First-principles data

PbFe2O4 (space group P1) by HSE06 -> calculated minimum vertical gap between the valence and conduction bands 4.18 eV, mass density 5.33 g cm⁻³, decomposition energy ΔEd (compound minus competing phases) 28 meV per atom
CoSnNbO6 (space group Pnc2) by r2SCAN+U+rVV10 -> calculated minimum vertical gap between the valence and conduction bands 1.45 eV
CaCuAs (space group P63/mmc) by HSE06 -> calculated minimum vertical gap between the valence and conduction bands 1.21 eV
Fe2MoO6 (space group Cmc21) by HSE06 -> calculated minimum vertical gap between the valence and conduction bands 3.66 eV, mass density 3.76 g cm⁻³, decomposition energy ΔEd (compound minus competing phases) 57 meV per atom
AlBSF4 (space group C2), without spin polarization by r2SCAN+rVV10 -> calculated minimum vertical gap between the valence and conduction bands 3.93 eV
CsPO3 (space group I-4) by r2SCAN0 -> calculated minimum vertical gap between the valence and conduction bands 8.13 eV, mass density 3.82 g cm⁻³
Y2NiSiO6 (space group Pnma) by r2SCAN+U -> calculated minimum vertical gap between the valence and conduction bands 3.17 eV
La2Re3O9 (space group P63/m) by HSE06 -> calculated minimum vertical gap between the valence and conduction bands 2.57 eV, mass density 8.82 g cm⁻³, decomposition energy ΔEd (compound minus competing phases) 110 meV per atom
La2MoO5 (space group P4/m) by HSE06 -> calculated minimum vertical gap between the valence and conduction bands 1.66 eV
SrMgMo2N4 (space group P-3m1) by HSE06 -> calculated minimum vertical gap between the valence and conduction bands 1.98 eV
Y2ZrO5 (space group Pnma) by HSE06 -> calculated minimum vertical gap between the valence and conduction bands 4.70 eV
Ba2BiAlO6 (space group Fm-3m) by HSE06 -> calculated minimum vertical gap between the valence and conduction bands 1.19 eV